Simulation summary

[harmonic transition-state theory on r²SCAN+rVV10//rev-vdW-DF2] reaction Ru(tmm)(CO)3* → Ru(CH2C(CH)CH2)(CO)3* + H* on Ru(10-15) precovered with 8.9 CO per nm², 1.69 nm² cell, tmm: trimethylenemethane (remark: the same calculation in rev-vdW-DF2 missed its lab check on clean surfaces' barriers; may be too fast, as any rise to the separated fragments isn't counted): base-10 logarithm of the reaction probability per incident gas molecule at 300 °C, if not blocked by the layer = 0.0
[harmonic transition-state theory on RPBE//rev-vdW-DF2] the reaction Ir(EtCp)(chd)* → Ir(cyclo[CH2CHCHCHCHCH])(EtCp)* + H* on Ir(211) precovered with 7.7 CO per nm², 1.82 nm² cell, chd: 1,3-cyclohexadiene (remark: may be too fast, as any rise to the separated fragments isn't counted): base-10 logarithm of the reaction probability per incident gas molecule at 300 °C, if not blocked by the layer = -37.5